Computed values

AlAs(110)/cubic HfO2(110) was studied in r2SCAN+rVV10, where its work of separation equals 1.33 J m⁻², its shortest distance across the interface equals 1.73 angstrom and its interfacial dipole equals 2.43 eV. Within r2SCAN+rVV10 with HSE06 band edges, W(110) deposited on TiO2-ended cubic perovskite-structured SrTiO3(001) is found to have an Ec − EF at the interface of 0.15 eV. Pnma Co2Si(001) on Fm-3m Rh(111) was studied in r2SCAN+rVV10, where its work of separation equals 4.64 J m⁻², its shortest distance across the interface equals 2.35 angstrom and its Φ(film) − Φ(substrate) equals -0.50 eV. Within r2SCAN+rVV10, NaF(100)/SnF4(001) is found to have a work of separation of 0.14 J m⁻², a shortest distance across the interface of 2.51 angstrom and an interfacial dipole of -0.17 eV.